Formula, Symmetry, Case, Theory, Isotropic part of the nitrogen-14 hyperfine tensor [MHz], Nitrogen-14 anisotropic hyperfine parameter (A∥ − a)/2 [MHz], ¹⁴N nuclear quadrupole coupling constant [MHz], net spin within the atom's Voronoi cell [electrons]
wurtzite AlN, P63mc, "Ca on Al's site, charge +1, spin 1, about Cs symmetry, nucleus: N with 3 Al at 1.91 to 1.94 Å and 1 Ca at 2.23 Å, with the most spin, mean of 2 alike", DD-PBE0 on HSE06 geometries, 10.9, 17.8, 5.22, 0.752